YNiP [P63/mmc], neutral C interstitial, 36-atom cell | N12 | density of states within about 0.4 eV of the Fermi level: 0.485 states/eV per atom
Pd5Se4 [#14], phosphorus at the selenium position (site 1 of 2), 1 out of 16 | GAM | density of states within about 0.4 eV of the Fermi level: 0.482 states/eV per atom
HfRhCuAl [F-43m], Sc substituting for Hf, 1 in 8 | DFT (PBEsol) | density of states within about 0.4 eV of the Fermi level: 0.569 states/eV per atom
Ag2BeSe4Sn [#121] | DFT (PBEsol) | density of states within about 0.4 eV of the Fermi level: 0.191 states/eV per atom
CoPdSb2 [#164], neutral palladium vacancy defect, calculated in a cell of 36 atoms | DFT (r2SCAN) | density of states within about 0.4 eV of the Fermi level: 0.580 states/eV per atom
C3Hf4S [#166], neutral carbon on the sulfur site, calculated in a cell of 32 atoms | hybrid DFT (HSE06) | density of states within about 0.4 eV of the Fermi level: 0.181 states/eV per atom
CoFe3Ni6Pd2 [#6] | r2SCAN+rVV10 | density of states within about 0.4 eV of the Fermi level: 0.562 states/eV per atom | spin polarisation near the Fermi level: -49.96 % | largest spin moment on one atom: 3.287 μB
C2HfNTi2 [#107] | DFT (PBEsol) | density of states within about 0.4 eV of the Fermi level: 0.260 states/eV per atom
MoRh5V4 [#123] | DFT (r2SCAN) | density of states within about 0.4 eV of the Fermi level: 0.963 states/eV per atom
Nb3Te4 [#176] | r2SCAN+D3(BJ) | density of states within about 0.4 eV of the Fermi level: 0.398 states/eV per atom
anti-CdI2-type dititanium oxide [#164], hydrogen at the oxygen position, 1 out of 9 | DFT (PBEsol) | density of states within about 0.4 eV of the Fermi level: 0.521 states/eV per atom
C2MoN2Ru2V5 [#5] | DFT (r2SCAN) | density of states within about 0.4 eV of the Fermi level: 0.633 states/eV per atom | energy of mixing from Mo3RuCN and V3RuCN in the Imm2 structure: -5.696 meV/atom
Ba2Rh5Ge4 [Fmmm], neutral Ge vacancy, 33-atom cell | DFT (r2SCAN) | density of states within about 0.4 eV of the Fermi level: 0.370 states/eV per atom
IrTa8 [#139] | hybrid DFT (HSE06) | density of states within about 0.4 eV of the Fermi level: 0.751 states/eV per atom
Ni5Si [#59] | DFT (LDA) | density of states within about 0.4 eV of the Fermi level: 1.276 states/eV per atom | largest spin moment on one atom: 0.000 μB
Al4Ir3Rh [#139], lead at the aluminum position, 1 out of 16 | SG4 | density of states within about 0.4 eV of the Fermi level: 0.261 states/eV per atom
Al2Ni5Zn [#65], neutral nickel vacancy defect (site 3 of 3), calculated in a cell of 32 atoms | DFT (r2SCAN) | density of states within about 0.4 eV of the Fermi level: 0.445 states/eV per atom
Al9MoNbTa [#42] | hybrid DFT (HSE06) | density of states within about 0.4 eV of the Fermi level: 0.251 states/eV per atom
Cu3Au-type Ir3Nb, cobalt at the iridium position, 16.7% Co-doped | DFT (PBEsol) | density of states within about 0.4 eV of the Fermi level: 0.544 states/eV per atom
InNTi2 [#194], niobium at the titanium position, 1 out of 16 | DFT (PBEsol) | density of states within about 0.4 eV of the Fermi level: 0.524 states/eV per atom
Al2Co2IrRhTi2 [#115], niobium at the titanium position, 1 out of 8 | DFT (r2SCAN) | density of states within about 0.4 eV of the Fermi level: 0.320 states/eV per atom | spin polarisation near the Fermi level: 96.52 % | net spin moment of the cell: 9 μB | largest spin moment on one atom: 1.354 μB
IrLa4O7 [#12], barium at the lanthanum position (8-fold site), 1 out of 12 | r2SCAN+SOC | density of states within about 0.4 eV of the Fermi level: 0.264 states/eV per atom
GeScSe [#129], yttrium at the scandium position, 12.5% Y-doped | DFT (LDA) (remark: doubtful) | density of states within about 0.4 eV of the Fermi level: 0.399 states/eV per atom
Ba6GaSb2 [#157], neutral native gallium interstitial, calculated in a cell of 27 atoms | DFT (PBEsol) | density of states within about 0.4 eV of the Fermi level: 0.757 states/eV per atom
rhombohedral barium bismuthate, sodium at the bismuth position (site 2 of 2), 1 out of 8 | DFT (PBEsol) | density of states within about 0.4 eV of the Fermi level: 0.111 states/eV per atom
AsBiRh2 [#14], neutral arsenic vacancy defect, calculated in a cell of 32 atoms | BEEF-vdW | density of states within about 0.4 eV of the Fermi level: 0.565 states/eV per atom
Ru2WZn [#225], neutral zinc vacancy defect, calculated in a cell of 32 atoms | r2SCAN+D3(BJ) | density of states within about 0.4 eV of the Fermi level: 0.300 states/eV per atom
B6CrTa2 [#191] | DFT (r2SCAN) | density of states within about 0.4 eV of the Fermi level: 0.228 states/eV per atom | spin polarisation near the Fermi level: 3.77 % | largest spin moment on one atom: 2.649 μB
ZrTaSn2S8 [P2/m], neutral S vacancy (site 1 of 4), 24-atom cell | DFT (r2SCAN) | density of states within about 0.4 eV of the Fermi level: 0.243 states/eV per atom
InIr4Ti3 [#123] | DFT (r2SCAN) | density of states within about 0.4 eV of the Fermi level: 0.586 states/eV per atom
Y2Pt5Si2 [P4/mmm], neutral Si vacancy, 36-atom cell | DFT (PBEsol) | density of states within about 0.4 eV of the Fermi level: 0.383 states/eV per atom
Nb5S4 [I4/m] | hybrid DFT (HSE06) | density of states within about 0.4 eV of the Fermi level: 0.367 states/eV per atom